binary-encounter-Bethe (BEB) theory on Hartree-Fock orbitals with an ωB97M-V threshold gives gaseous As(O)H2 (name: dihydridooxoarsenic) (remark: not checked against measurements; its ionization threshold is unsure) a total ionization cross section at an incident electron energy of 100 eV of 5.28 Å², a total ionization cross section at an incident electron energy of 200 eV of 4.19 Å², a total ionization cross section at an incident electron energy of 500 eV of 2.46 Å² and a total ionization cross section at an incident electron energy of 1000 eV of 1.49 Å².
PBE0-D3(BJ)/SMD//B3LYP-D4 gives NH₄⁺-assisted Al–N cleavage by aqueous HF₂⁻ in the Al(OH)₂(H₂O)-NHAl(OH)₂(H₂O) model of AlN (microsolvated by 3 additional H2O, c(preassociated etchant) = 1 mol/L, entering ligand first adds to the metal center) (remark: this method missed its lab check; includes the metal's uptake of water; the metal may hold too few waters; forms with a further bridge, which can be much lower, were left out) a reactant-complex free energy at 25 °C, referenced to the free reactants of -9.3 kJ mol⁻¹, a ΔG_TS1 referenced to the separate reactants (Al–F bond making and H transfer, T = 25 °C) of 9.6 kJ mol⁻¹, a ΔG of the first intermediate (bond unbroken, new non-aqua ligand on the metal) vs. separated reactants at 25 °C of -38.4 kJ mol⁻¹, a relative free energy of TS2 at 25 °C (Al-F bond formation, separated reactants taken as zero) of -5.1 kJ mol⁻¹, a free energy of intermediate 2, with the bond unbroken and a new non-aqua ligand on the metal centre, relative to the isolated reactants at 25 °C of -54.7 kJ mol⁻¹ and a TS3 free energy vs. free reactants (Al-N bond rupture, 25 °C) of -14.9 kJ mol⁻¹.
RPBE//r2SCAN+rVV10 gives the etch step (*O)SiF3 + H2O(g) → *OH + SiF3(OH)(g) (H2O breaking the last Si-O back bond; once the site has reacted with 2 HF) on OH-covered SiO₂ (101) surface (α-cristobalite model) with 4.9 (Si-O)3Si-OH groups per nm² (surface area of 1.63 nm² per cell) (remark: not checked against measurements) a binding energy of the reactant on the surface before reaction (negative if bound) of -0.26 eV, an overall reaction energy, separated reactants to separated products of -0.14 eV, a reaction energy before product desorption, relative to the separated reactants of -0.21 eV and an energy change on desorption of the gaseous product of 0.07 eV.
transition-state theory on HSE06-D3(BJ)//r2SCAN+rVV10 with a ωB97M-V cluster correction predicts that the reaction Br* + H* → HBr(g) (recombinative desorption) at the two atoms of one dimer (Ge-Br and Ge-H) on otherwise H-covered Ge(001)-2×1 (2.56 nm² cell) (remark: r2SCAN+rVV10 missed its lab check on barriers; the products lie above the transition state; the saddle may be that of another motion) has a common logarithm of the reaction rate constant over the barrier (s⁻¹) at T = 300 °C of -2.9, a common logarithm of the reaction rate constant over the barrier (s⁻¹) at T = 400 °C of -0.3 and a common logarithm of the reaction rate constant over the barrier (s⁻¹) at T = 500 °C of 1.6.
r²SCAN predicts that an O atom (bonded to 2 In and 2 Zn; 3.00 Å from the defect) at interstitial H (charge -1; as H on metal; nearest metals Zn at 1.6 Å, Zn at 2.6 Å, Ga at 2.7 Å, Zn at 3.1 Å and In at 3.1 Å) in a-InGaZnO₄ (low density, 5.24 g/cc) (remark: such values missed their lab check; a learned potential made the glass; usually not the lowest form at this charge) has a C_Q (e²qQ/h) of ¹⁷O of -2.34 MHz and an EFG asymmetry parameter η of 0.43.
optB88-vdW on rev-vdW-DF2 geometries gives an ordered monolayer of the carboxylic acid C9H18O2 (R-COOH → RCOO* + ½ H2, R = octyl) on clean Ta(110) (coverage 5.21 molecules nm⁻², 2 per surface cell) (remark: not checked against measurements; a carboxylate has bent over, and binds through its carbon too) a grafting energy per molecule from the vapour onto the ungrafted surface (favourable when negative) of -3.77 eV.
r²SCAN predicts that Sb on Ge's site in alpha-quartz GeO2 (P3121) has a net atomic charge of Sb from Bader analysis, defect charge state +1 of 2.98 e and a net atomic charge of Sb from Bader analysis, defect charge state -1 of 2.06 e.
r2SCAN-D4/SMD//B3LYP-D4 with no outer waters and a literature proton hydration energy gives the aqueous-phase deprotonation step [PbCl₂(H₂O)] → [PbCl₂(OH)]⁻ + H⁺ (remark: the same calculation in ωB97M-V/SMD missed its lab check; the method's mean absolute error on like measurements is 4.0 log units) a −log₁₀ Ka (T = 25 °C) of 9.2.
rev-vdW-DF2 predicts that nitrogen adatom layer on the NiAl(110) surface exposing both aluminum and nickel (in-plane cell area 0.94 nm²) (remark: not checked against measurements; the surface itself rearranges; at best metastable in rev-vdW-DF2; may be far too high, as forms that rebuild the surface were set aside) has an adsorbate formation energy averaged over the layer, 14.9 nm⁻², with the chemical potential set by N₂(g) of 0.07 eV.
HSE gives Ar in an interstitial position (Arᵢ) in HfO₂ (No. 29) (remark: the carriers may be the host's own; a lower state may be missing; a further charge may be stable; this method missed its lab check) a lowest stable charge state of -2 e.
DD-r2SCAN predicts that a Zr vacancy defect (Vac(Zr)) in monoclinic ZrO₂ (No. 14) (N↑ − N↓ equivalent to 1 μB at q = -3 and 0 μB at q = -4) (remark: one charge is never the lowest (negative U); the carrier changes its orbital on the way; such barriers missed their lab check, and real ones can be far lower) has an electron capture barrier Eb (classical, CCD, initial charge state q = -3) of 0.69 eV and a Marcus electron-capture barrier, q = -3 of 0.80 eV.
rev-vdW-DF2 gives an ordered monolayer of the amine C8H19N (R-NH2 → RNH2*, R = octyl) on bare Co(0001) (4.76 molecules per nm², 1 per cell) (remark: not checked against measurements) a grafting energy per molecule from the vapour onto the ungrafted surface (favourable when negative) of -1.37 eV, a grafting energy per unit area from the vapour onto the ungrafted surface (negative = favourable) of -6.5 eV/nm² and a work function of the unfunctionalized surface of 5.23 eV.
optB88-vdW//rev-vdW-DF2 gives CCHCCHO(ads) → CCHO(ads) + CHC(ads) on Mo(321) (remark: not checked against measurements) a reaction energy with each species adsorbed separately of -0.60 eV.
ωB97M-V//ωB97X-D3(BJ) gives gaseous SiCl3(OtBu) (name: (tert-butoxy)trichlorosilane) a ΔE_relax (cation, neutral geometry → cation geometry) of -0.77 eV.
r2SCAN-D4/SMD//B3LYP-D4 predicts that N(CH₃)₄⁺-assisted Si–Ge cleavage by aqueous OH⁻ in the SiH₂(GeH₃)-GeH₃ model of SiGe (associative mechanism, 3 additional explicit waters, preformed etchant complex at 1 mol/L) (remark: this method missed its lab check; a structure keeps a stray imaginary mode; the vibrations don't confirm a saddle; ωB97M-V's barriers for Ge and SiGe are far above those from measured etch rates) has a Gibbs energy of activation at 25 °C taken as the largest increase from the reactants or any preceding minimum of 50.0 kJ mol⁻¹ and a log10 of the pseudo-first-order Eyring rate constant per bond in s⁻¹ at 25 °C and 1 mol/L preassociated etchant of 4.0.
GGA-PBEsol gives interstitial O at the coincidence interface of C54 TiSi2(001) with Ta-terminated WC-type TaN(0001) (one solute in every 1.38 nm², 7:19 surface cells coincident, 4.2° twist, TaN lattice strained by -1.2% and -1.8%, axes ordered from a (shortest) to c (longest)) (remark: not checked against measurements; an idealized interface, with no sites tried inside the TaN) a minimum segregation energy over all sites, referenced to an interstitial site in bulk TiSi₂ (negative = attractive) of -2.18 eV.
HSE gives a near-interface As vacancy at Al₂O₃ on cation-terminated In₀.₅Ga₀.₅As(001) (Al₂O₃ on the lower cation-terminated (001) side of In₀.₅Ga₀.₅As, interface 2, site 1.9 Å into the In₀.₅Ga₀.₅As with a coordination shell of 2 Ga and 2 In) (remark: one site in one model; the defect moves or rebonds away from this site) a M_tot (spin) for charge state -3 of 0.00 Bohr magnetons and a shortest distance between neighbouring atoms across the vacancy, Ga-In, charge state -3 of 2.59 Å.
DD-r2SCAN gives a Mg-for-Al substitution neighboring a F-for-O substitution (Mg(Al)–F(O)) in sapphire (Al₂O₃) (most stable geometry for each charge state) (remark: the pair may not be bound; not checked against measurements) an ε(0/2-) − Ev of 9.35 eV, a pressure coefficient of ε(0/-2) − EV of 20 meV/GPa and a d(EC − ET)/dp, 0/-2 level of 31 meV/GPa.
scalar-relativistic Hartree-Fock predicts that an isolated pair of neutral B and C atoms (lowest electronic state found, relative to the separate atoms) (remark: not checked against measurements) has an interaction energy ΔE_int at 1.2 Å of -1.607 eV.
r2SCAN+rVV10 on rev-vdW-DF2 geometries predicts that an ordered monolayer of the thiol C11H24OS (R-SH → RS* + H*, R = 11-hydroxyundecyl, H* on a surface anion) on bare Cu2O(111) (3.23 molecules per nm², 1 per cell) (remark: not checked against measurements; a non-stoichiometric surface may be more stable; includes a rearrangement of the surface) has a grafting energy per molecule from the vapour onto the ungrafted surface (favourable when negative) of -2.76 eV.
GGA-PBEsol gives polar orthorhombic (Pca21) HfO2 with V on 6.25% of the cation sites and N on 3.12% of the anion sites (stress-free, one quasi-random Hf30V2O62N2 cell) an average clamped static dielectric constant of 24.9, a κ along the long axis a (static, fixed strain) of 22.0, an ε22^S (static) of 26.6 and a polar-axis (c) static dielectric constant, strain-clamped of 26.1.
r2SCAN+rVV10//rev-vdW-DF2 predicts that CCCHO adsorbed on Ru(10-15) (remark: the same calculation in rev-vdW-DF2 missed its lab check) has an E_form (ref. CH₄(g), H₂O(g), H₂(g)) of 3.31 eV.
r²SCAN gives O in an interstitial position neighboring a Mg-for-Si substitution (Oᵢ–Mg(Si)) in 4H-SiC (4H polytype, charge -2, C1 symmetry, local vibrational mode: the 2nd highest of 2 found about its light atoms, mostly of atoms other than the defect's O) a fraction of the mode's kinetic energy on a C atom 1.41 Å from the defect's O atom of 0.73, a modal KE fraction (nearby Si, higher value of 2) of 0.09, a modal KE fraction (nearby Si, lower value of 2) of 0.08 and a fraction of the mode's kinetic energy localized on the defect's O atom of 0.05.
RPBE + harmonic transition-state theory on rescaled rev-vdW-DF2 geometries and vibrations gives oxygen outdiffusion at the iridium (111) surface (initial state: most stable site 2.15–4.3 Å deep, final state: most stable subsurface site down to 2.15 Å, moving atom: the most weakly adsorbed of 6 O per cell (10.3 nm⁻²), others remain adsorbed) (remark: not checked against measurements) a log₁₀(k/s⁻¹) at 200 °C of -7.1, a log₁₀(k/s⁻¹) at 300 °C of -3.6 and a log₁₀(k/s⁻¹) at 400 °C of -1.1.
HSE predicts that K in an interstitial position (Kᵢ) in B-Ta₂O₅ (remark: this charge state isn't settled) has a K–O nearest-neighbour bond length for charge -1 of 2.24 Å.
HSE predicts that a Na-for-Ga substitution (Na(Ga)) in cubic GaP (remark: a charge may not be stable; a less sure level) has an ε(+/0) − Ev of 0.10 eV and an Ec − ε(+/0) of 2.16 eV.
r2SCAN+rVV10 gives a single Cu adatom on a MoSe₂ monolayer a nearest-neighbour distance to Se at the preferred adsorption site of 2.33 Å, a height above the topmost atom of the clean surface at the most stable adsorption site of 1.27 Å, a Bader charge at the lowest-energy site of 0.30 e and a magnitude of the adatom's Hirshfeld magnetic moment (spin only) at the lowest-energy site of 0.29 Bohr magnetons.
B2GP-PLYP-D3(BJ)//ωB97X-D3(BJ) predicts that the dissociative attachment process e + CHClBrI → Br + CHClI⁻ in the gas phase (remark: not checked against measurements) has a thermochemical threshold at 0 K of 0.88 eV.
B2GP-PLYP-D3(BJ)//ωB97X-D3(BJ) predicts that the gas-phase dissociative ionization e⁻ + AlCl2(OSiMe3) → AlCl(OSiMe3)⁺ (rearranged) + Cl + 2 e⁻ (remark: not checked against measurements) has a thermochemical threshold at 0 K of 11.78 eV.
RPBE//rev-vdW-DF2 gives the elementary step CH₃NCCH₂* + O* → CH₂CNCH₂* + OH* on Cu(111) (remark: not checked against measurements) a reaction energy with each species adsorbed separately of -0.26 eV.
GGA-PBEsol gives a coherent epitaxial Nb film on Os(0001) (remark: the same calculation in r2SCAN+rVV10 missed its lab check on wetting; the program warned about an electronic state) a first-layer binding energy per atom with respect to isolated gas-phase atoms (positive if bound) of 7.82 eV.
rev-vdW-DF2 gives cyclo[CH(Si)CHCHCHCH] adsorbed on the mixed Ru/Si-terminated (110) surface of CsCl-type RuSi (remark: some starts fell apart, so it may be short-lived) a total net Bader charge summed over the adsorbate atoms of 0.01 e, a ΔΦ_ads at an area of 0.97 nm² per adsorbate of -0.94 eV and a highest harmonic vibrational frequency of the adsorbate of 3099 cm-1.